Simulation summary

Compound  Method  Remark  Result
reaction 1/2 [RhCl(CO)2]2(g) + 1/2 H2O(g) → Rh(s) + 1/2 CO2(g) + 3/2 CO(g) + HCl(g)  r2SCAN+rVV10//rev-vdW-DF2  this method missed its lab check, putting depositions too far uphill  ΔE_el for the reaction 1.44 eV; Gibbs free energy of reaction at 200 °C and 1 bar partial pressure of each gas 0.01 eV; Gibbs free energy of reaction at 300 °C and 1 bar partial pressure of each gas -0.25 eV; Gibbs free energy of reaction at 400 °C and 1 bar partial pressure of each gas -0.51 eV
the reaction Al(CH3)ClF* → Al(CH3)F* + Cl* on Al-terminated D023-ZrAl3(110)  rev-vdW-DF2  -  Al-Cl separation at the saddle point for the dissociating bond 3.05 Å; rigid-slab imaginary frequency at the first-order saddle point, given as a positive number 73 cm-1; q_Bader(ads) at the TS -1.26 e; zero-point energy contribution to the forward activation barrier -0.01 eV